First-principles data

AM05 run on NaMgP (space group No. 187) finished: enthalpy of formation = -0.4 eV/atom
r2SCAN meta-GGA run on RhZnAl₄ (space group No. 141) finished: intrinsic resistivity at 300 K = 11 μΩ cm
r2SCAN meta-GGA run on La₅Lu₃O₁₂ (space group No. 6) finished: cell volume per atom = 14 Å3/atom
HSE06+D3(BJ) run on Cu₂SiO₃ (space group No. 36) finished: calculated direct gap Eg,dir = 2.874 eV